DFT results

1. FeNi$_{4}$ (#166), substitutional Au impurity at the Ni site (AuNi) (next to 3 Fe and 9 Ni), 1 in every 28 substituted: r2SCAN+rVV10 (remark: doubtful: it includes the strain energy of another functional's geometry) substitutional energy 0.66 eV
2. GdIrIn (#157), substitutional Pd impurity at the Ir site (PdIr) (next to 6 Gd and 3 In), 1 in every 9 substituted: SevenNet-0 (machine-learned potential) substitutional energy -0.47 eV
3. PtPd$_{4}$InGe (#123), substitutional Ag impurity at the Pt site (AgPt), 1 in every 4 substituted: r2SCAN+rVV10 substitutional energy 0.10 eV
4. SrMnP (#129), substitutional Fe impurity at the Mn site (FeMn), 1 in every 8 substituted: PBEsol substitutional energy -0.07 eV
5. cubic TiC, substitutional As impurity at the Ti site (AsTi), 1 in every 16 substituted: HSE06 substitutional energy 7.40 eV
6. RbKAuSb (#11), substitutional Ba impurity at the Rb site (BaRb), 1 in every 8 substituted: LDA (remark: doubtful: it includes the strain energy of another functional's geometry) substitutional energy -0.28 eV
7. YPtSi (#62), substitutional Hf impurity at the Y site (HfY), 1 in every 8 substituted: PET-MAD-S 1.6 (machine-learned potential) substitutional energy 0.68 eV
8. ordered Cd$_{0.75}$Hg$_{0.25}$Te (#121), substitutional Bi impurity at the Cd site (BiCd) (site 2 of 2), 1 in every 15 substituted: PET-OMat-S+D3(BJ) (machine-learned potential) substitutional energy 1.27 eV
9. Zr$_{3}$Pt$_{4}$Si$_{4}$ (#12), substitutional Al impurity at the Si site (AlSi) (next to 6 Pt and 3 Zr), 1 in every 12 substituted: SOGGA (remark: doubtful: it includes the strain energy of another functional's geometry) substitutional energy 0.15 eV
10. La$_{6}$Ir$_{2}$CoAu (#146), substitutional Pt impurity at the Ir site (PtIr) (next to 1 Co and 6 La), 1 in every 6 substituted: r2SCAN substitutional energy -0.68 eV
11. ZrTi4N5 (I4/m), C substituting for N (next to 5 Ti and 1 Zr), 1 in 15: MACE-MPA-0 (machine-learned potential) substitutional energy 1.35 eV
12. Si8CGe7 (Pmm2), Ga substituting for Si (site 4 of 6), 1 in 16: HSE06 substitutional energy 0.77 eV